DFT results

r2SCAN+rVV10 run on intermetallic ZrBi in #129 finished: volume-specific absorption cross-section σ_abs/V of a small sphere in H₂O (400–700 nm) = 13 μm²/μm³, volume-specific absorption cross-section σ_abs/V of a small sphere in H₂O (700–1350 nm) = 5.6 μm²/μm³
DFT (r2SCAN) run on SbSc₂Se in #166 finished: volume-specific absorption cross-section σ_abs/V of a small sphere in H₂O (400–700 nm) = 15 μm²/μm³, volume-specific absorption cross-section σ_abs/V of a small sphere in H₂O (700–1350 nm) = 12 μm²/μm³
DFT (r2SCAN) run on IrAuZn2 in P4/mmm finished: volume-specific absorption cross-section σ_abs/V of a small sphere in H₂O (400–700 nm) = 15 μm²/μm³, volume-specific absorption cross-section σ_abs/V of a small sphere in H₂O (700–1350 nm) = 6.8 μm²/μm³
DFT (r2SCAN) run on intermetallic Au₃Sn₂ in #43 finished: volume-specific absorption cross-section σ_abs/V of a small sphere in H₂O (400–700 nm) = 11 μm²/μm³, volume-specific absorption cross-section σ_abs/V of a small sphere in H₂O (700–1350 nm) = 2.2 μm²/μm³
r2SCAN+rVV10 run on BaNi in P63/mmc finished: volume-specific absorption cross-section σ_abs/V of a small sphere in H₂O (400–700 nm) = 19 μm²/μm³, volume-specific absorption cross-section σ_abs/V of a small sphere in H₂O (700–1350 nm) = 8.5 μm²/μm³
DFT (r2SCAN) run on rhodium platinum germanide (RhPt₆Ge) in #69 finished: volume-specific absorption cross-section σ_abs/V of a small sphere in H₂O (400–700 nm) = 12 μm²/μm³, volume-specific absorption cross-section σ_abs/V of a small sphere in H₂O (700–1350 nm) = 2.4 μm²/μm³
DFT (r2SCAN) run on intermetallic Mg₁₄NiGa in #38 finished: volume-specific absorption cross-section σ_abs/V of a small sphere in H₂O (400–700 nm) = 6.3 μm²/μm³, volume-specific absorption cross-section σ_abs/V of a small sphere in H₂O (700–1350 nm) = 1.8 μm²/μm³
DFT (r2SCAN) run on intermetallic Sr₆Pd₂Au in #162 finished: volume-specific absorption cross-section σ_abs/V of a small sphere in H₂O (400–700 nm) = 52 μm²/μm³, volume-specific absorption cross-section σ_abs/V of a small sphere in H₂O (700–1350 nm) = 6.9 μm²/μm³
DFT (r2SCAN) run on LiTbCu2P2 in P-3m1 finished: volume-specific absorption cross-section σ_abs/V of a small sphere in H₂O (400–700 nm) = 12 μm²/μm³, volume-specific absorption cross-section σ_abs/V of a small sphere in H₂O (700–1350 nm) = 3.5 μm²/μm³
DFT (r2SCAN) run on Sc3Rh2Ag in P4/mmm finished: volume-specific absorption cross-section σ_abs/V of a small sphere in H₂O (400–700 nm) = 24 μm²/μm³, volume-specific absorption cross-section σ_abs/V of a small sphere in H₂O (700–1350 nm) = 6.8 μm²/μm³
DFT (r2SCAN) run on bismuth niobium sulfide (Bi₂Nb₃S₆) in #193 finished: volume-specific absorption cross-section σ_abs/V of a small sphere in H₂O (400–700 nm) = 10 μm²/μm³, volume-specific absorption cross-section σ_abs/V of a small sphere in H₂O (700–1350 nm) = 3.8 μm²/μm³
DFT (r2SCAN) run on SrRh2Ga2 in Fddd finished: volume-specific absorption cross-section σ_abs/V of a small sphere in H₂O (400–700 nm) = 19 μm²/μm³, volume-specific absorption cross-section σ_abs/V of a small sphere in H₂O (700–1350 nm) = 5.0 μm²/μm³
DFT (r2SCAN) run on intermetallic PrPdIn in #189 finished: volume-specific absorption cross-section σ_abs/V of a small sphere in H₂O (400–700 nm) = 16 μm²/μm³, volume-specific absorption cross-section σ_abs/V of a small sphere in H₂O (700–1350 nm) = 6.5 μm²/μm³
DFT (r2SCAN) run on Ni3Au2Al2 in R-3m finished: volume-specific absorption cross-section σ_abs/V of a small sphere in H₂O (400–700 nm) = 23 μm²/μm³, volume-specific absorption cross-section σ_abs/V of a small sphere in H₂O (700–1350 nm) = 5.3 μm²/μm³
DFT (r2SCAN) run on intermetallic YScPd₂ in #123 finished: volume-specific absorption cross-section σ_abs/V of a small sphere in H₂O (400–700 nm) = 32 μm²/μm³, volume-specific absorption cross-section σ_abs/V of a small sphere in H₂O (700–1350 nm) = 6.9 μm²/μm³
DFT (r2SCAN) run on Sc6ZrS8 in Fm-3m finished: volume-specific absorption cross-section σ_abs/V of a small sphere in H₂O (400–700 nm) = 34 μm²/μm³, volume-specific absorption cross-section σ_abs/V of a small sphere in H₂O (700–1350 nm) = 12 μm²/μm³
r2SCAN+rVV10 run on La₆P₂STe₃ in #12 finished: volume-specific absorption cross-section σ_abs/V of a small sphere in H₂O (400–700 nm) = 9.3 μm²/μm³, volume-specific absorption cross-section σ_abs/V of a small sphere in H₂O (700–1350 nm) = 21 μm²/μm³
DFT (r2SCAN) run on calcium copper iridium nitride (Ca₂CuIrN₂) in #47 finished: volume-specific absorption cross-section σ_abs/V of a small sphere in H₂O (400–700 nm) = 22 μm²/μm³, volume-specific absorption cross-section σ_abs/V of a small sphere in H₂O (700–1350 nm) = 5.8 μm²/μm³
DFT (r2SCAN) run on intermetallic TmMgSn in #139 finished: volume-specific absorption cross-section σ_abs/V of a small sphere in H₂O (400–700 nm) = 14 μm²/μm³, volume-specific absorption cross-section σ_abs/V of a small sphere in H₂O (700–1350 nm) = 6.8 μm²/μm³
DFT (r2SCAN) run on calcium scandium sulfide (CaSc₂S₃) in #164 finished: volume-specific absorption cross-section σ_abs/V of a small sphere in H₂O (400–700 nm) = 36 μm²/μm³, volume-specific absorption cross-section σ_abs/V of a small sphere in H₂O (700–1350 nm) = 11 μm²/μm³
r2SCAN+U run on MnRh2IrO8 in Cmmm finished: volume-specific absorption cross-section σ_abs/V of a small sphere in H₂O (400–700 nm) = 13 μm²/μm³, volume-specific absorption cross-section σ_abs/V of a small sphere in H₂O (700–1350 nm) = 10 μm²/μm³
r2SCAN+rVV10 run on manganese selenide (MnSe₂) in #64 finished: volume-specific absorption cross-section σ_abs/V of a small sphere in H₂O (400–700 nm) = 16 μm²/μm³, volume-specific absorption cross-section σ_abs/V of a small sphere in H₂O (700–1350 nm) = 5.4 μm²/μm³
DFT (r2SCAN) run on intermetallic Sr₂CaGa in #123 finished: volume-specific absorption cross-section σ_abs/V of a small sphere in H₂O (400–700 nm) = 54 μm²/μm³, volume-specific absorption cross-section σ_abs/V of a small sphere in H₂O (700–1350 nm) = 5.9 μm²/μm³
DFT (r2SCAN) run on intermetallic Mg₃ZrIr₄ in #123 finished: volume-specific absorption cross-section σ_abs/V of a small sphere in H₂O (400–700 nm) = 16 μm²/μm³, volume-specific absorption cross-section σ_abs/V of a small sphere in H₂O (700–1350 nm) = 7.0 μm²/μm³